Computed values

formula  space group  theory  remark  mixing enthalpy with respect to P-3m1 Sr2LaFe3O9 and P-3m1 Sr2LaRu3O9 [meV atom⁻¹]
Sr2LaFe2RuO9  P-3m1  LDA+U  doubtful: it includes the strain energy of another functional's geometry  -24.38